SiH3SiH2SiH2 surface species on an MoSi2(112) slab (tetragonal, Si-terminated)
functional: rev-vdW-DF2
d_min(Si_ads-Si_surf): 2.35 Å
r(Si–H) within the adsorbate: 1.50 Å
Si–Si bond distance in the adsorbate: 2.35 Å

adsorbed SiH3SiH2SiH2 on Ni–Si-terminated NiSi(010) (lattice constants ordered b < a < c)
functional: rev-vdW-DF2
d_min(Si_ads-Si_surf): 2.39 Å
nearest surface Ni distance from adsorbate Si: 2.34 Å
nearest surface Ni distance from adsorbate H: 1.58 Å
largest Si-H bond length inside the adsorbate: 1.71 Å
Si–Si bond distance in the adsorbate: 2.36 Å

SiH3Cl* on Si-terminated NbSi2(10-12)
functional: rev-vdW-DF2
remark: some starts fell apart, so it may be short-lived
d_min(Si_ads-Si_surf): 2.63 Å
nearest surface Nb distance from adsorbate Si: 2.70 Å
nearest surface Nb distance from adsorbate H: 1.90 Å
largest Si-H bond length inside the adsorbate: 1.70 Å
r(Si–Cl) within the adsorbate: 2.13 Å

SiCl2SiCl3 adsorbed on Si-terminated NiSi2(111)
functional: rev-vdW-DF2
d_min(Si_ads-Si_surf): 2.36 Å
largest Cl-Si bond length inside the adsorbate: 2.08 Å
Si–Si bond distance in the adsorbate: 2.36 Å